DFT results

At the HSE06-D3(BJ)//r²SCAN+rVV10 with a ωB97M-V cluster correction level, the reaction SiCl2(g) + Cl* → SiCl3* (insertion in a surface bond) at a surface Si atom on Si(111) surface with Cl termination (1.15 nm² cell) (remark: not checked against measurements) shows a reactant adsorption energy (negative if bound) of -0.34 eV and a reaction energy from separated reactants to product of -0.67 eV.
At the rev-vdW-DF2//r²SCAN+rVV10 level, the reaction O-Mo(NtBu)2(NMe2)* + H2O → O-Mo(NtBu)(NHtBu)(NMe2)(OH)* (addition across a double bond; following O-H* + Mo(NtBu)2(NMe2)2 → O-Mo(NtBu)2(NMe2)* + HNMe2; the grafted Mo is bonded to one O of the surface) on α-cristobalite SiO2(101) with 4.9 Q3 silanols (single Si-OH) per nm² (1.63 nm² cell) (remark: not checked against measurements) shows a reactant adsorption energy (negative if bound) of -0.17 eV, a reaction energy from separated reactants to product of 0.07 eV and an E_rxn at the most stable site found (product vs. separated reactants) of -0.31 eV.
At the HSE06-D3(BJ)//r²SCAN+rVV10 level, the etch step Cl(g) → Cl (on its neighbour Si), with the surface's Ge-Si parted (the first reaction of Cl• near the Ge-Si dimer bond of (*Si)2(*SiCl)GeCl) on Si0.5Ge0.5(100)-(2×1) with its dimer atoms each bearing one Cl (at a site where one Si atom starts bonded to Cl at 2.04, Ge at 2.38, Ge at 2.39, Ge at 2.46 Å, 1.22 nm² cell) (remark: not checked against measurements; one random arrangement of the alloy; without the halogen atom's spin-orbit coupling) shows a reactant adsorption energy before reaction (negative means binding) of -0.20 eV.
At the ωB97M-V//r²SCAN+rVV10 level, the ligand transfer O* + Hacac → O-H* + acac*, which hands acac to a top Hf atom (originally bonded to 5 O) on a-HfO2 surface, no adsorbates (1.19 nm² cell) (remark: not checked against measurements; one patch of a glass that a learned potential made) shows a reactant adsorption energy before reaction (negative means binding) of -2.01 eV and a reaction energy relative to the separated reactants of -3.31 eV.
At the rev-vdW-DF2//r²SCAN+rVV10 level, the etch step Br2(g) → Br (on 1 O) + Br (on 1 Ti) (Br2 breaking its Br-Br bond) on adsorbate-free anatase TiO2(101) (1.16 nm² cell) (remark: not checked against measurements) shows an E_ads of the reactant (negative if bound) of -0.45 eV and a product energy relative to the separated reactants of 0.35 eV.
At the HSE06-D3(BJ)//r²SCAN+rVV10 level, the reaction BH3(g) → BH2* + H* (dissociative adsorption) at the two atoms of one dimer (bare Si and bare Si) on clean Si(001)-(2×1) with one Ga atom in the nearest equivalent top-layer site not bonded to the reaction site (2.36 nm² cell) (remark: not checked against measurements) shows a reactant adsorption energy (negative if bound) of -2.16 eV and a reaction energy from separated reactants to product of -2.10 eV.
According to rev-vdW-DF2//r²SCAN+rVV10, the reaction C2H2(g) → C2H2* (addition to dangling bonds; one C atom bonds to the bare site) at a bare C atom on otherwise H-covered diamond(111) (a neighbouring C bears H, 0.88 nm² cell) (remark: not checked against measurements) has a reactant adsorption energy (negative if bound) of -0.21 eV and a reaction energy from separated reactants to product of -0.95 eV.
According to rev-vdW-DF2//r²SCAN+rVV10, the reaction NH2(g) + H* → NH3(g) (abstraction by a radical) at a surface Si atom on 4H-SiC(0001) with an adlayer of H (0.98 nm² cell) (remark: not checked against measurements) has an E_ads before reaction (negative = bound) of -0.15 eV, a reaction energy with reactants and products at infinite separation of -1.02 eV, a reaction energy ΔEr before product desorption, referenced to the separated reactants of -1.16 eV and an energy change on desorption of the product molecule (adsorbed → gas) of 0.14 eV.